Calculated properties

Ir(EtCp)(chd) adsorbed on Ir(111) precovered with 1.2 (EtCp) per nm², 1.61 nm² cell, chd: 1,3-cyclohexadiene | rev-vdW-DF2 | Bader charge on the adsorbate (net) 0.09 e | change in work function due to adsorption -0.32 eV | wavenumber of the stiffest harmonic adsorbate mode 3157 cm^-1
wurtzite-structure GaN containing 16.7 at.% magnesium and 16.7 at.% germanium relative to total cations, fully relaxed, single Ga32Mg8Ge8N48 SQS | PBEsol (remark: not checked against measurements) | squared thickness-mode coupling factor k_t² 2.1 %
SiO2 (amorphous), one N2 molecule, solute at rest in its lowest-energy site in one amorphous cell, centred 3.06 Å from the nearest atom of the solute-free host, minimum solute–host separation r(N–O) = 2.97 Å | r2SCAN+rVV10 (remark: a learned potential made the glass) | Bader charge q_mol of the molecule -0.01 e | bond distance within the molecule 1.112 Å | max. glass-atom displacement 0.08 Å | deformation energy of the glass 0.01 eV
GaP, tantalum substitutional on gallium, Δμ_i = 0 for all elements, relative to the elemental phases | HSE06 (remark: a hybrid suits this metal reservoir poorly; not checked against measurements) | defect formation enthalpy with the Fermi energy at midgap 2.05 eV | lowest-formation-energy charge state at midgap 0.00 e | energy of formation for net charge +2 with the electron chemical potential at the VBM 0.97 eV | energy of formation for net charge +1 with the electron chemical potential at the VBM 1.24 eV | energy of formation for net charge 0 with the electron chemical potential at the VBM 2.05 eV | energy of formation for net charge -1 with the electron chemical potential at the VBM 4.14 eV
non-crystalline In-Zn oxide of metal composition In:Zn = 1:2, H atom (neighbours Zn at 1.70 Å (which has 4 O), In at 1.96 Å (4 O); nearest O at 2.17 and 2.39 Å) at interstitial H (charge 0; as H on metal; nearest metals Zn at 1.7 Å, In at 2.0 Å, Zn at 2.3 Å, In at 2.8 Å and In at 2.9 Å) | LAK on r2SCAN geometries (remark: a learned potential made the glass; the structure isn't a minimum in HSE06; this form is never the stable one in HSE06) | isotropic part of the ¹H hyperfine tensor 562 MHz | weakest principal hyperfine coupling to the hydrogen-1 nucleus 559 MHz | middle eigenvalue of the ¹H hyperfine matrix (ordered by magnitude) 561 MHz | ¹H hyperfine coupling tensor principal component (largest in magnitude) 565 MHz
Ti-substituted Pca2₁ HfO2, 18.8% of cation sites, fully relaxed, one Hf26Ti6O64 SQS, uniform switching through the tetragonal P4_2/nmc structure | r2SCAN (remark: the same calculation in r2SCAN+rVV10 missed its lab check; the tetragonal structure is distorted; real films switch at far lower fields) | E_c (intrinsic, max. path slope, forward) 17.1 MV/cm | backward-switching intrinsic E_c, from the steepest gradient of the energy–polarization path 15.0 MV/cm
CO2 on an a-Si3N4 slab with 4.3 NH2 and 4.3 NH per nm², coverage 0.86 per nm², reacted: CH2NO2 (with NH2 from the surface, on Si) | rev-vdW-DF2//r2SCAN+rVV10 (remark: not checked against measurements; one small patch, and a learned potential made the glass; the surface is metastable, as it has a lower form; other products may be lower) | ΔE_ads, reactive, from the gas phase (exothermic < 0) -0.65 eV
COOH adsorbed on Si-terminated PtSi(011) (axes b < a < c) | rev-vdW-DF2 | d_min(C–Si), adsorbate C to surface Si 1.94 Å | max. O-C bond length (adsorbate) 1.36 Å | internal O-H bond length of the adsorbate 0.98 Å